Ni3Al (space group Pm-3m), N trapped at a vacancy of Al, N next to 5 Ni, one Ni atom moved from its own site to a site of Al by r2SCAN (remark: run without spin, though r2SCAN would give the crystal moments) → shortest nitrogen-nickel distance 1.80 Å, distance from N to the nearest ideal Ni lattice site (vacant) 1.74 Å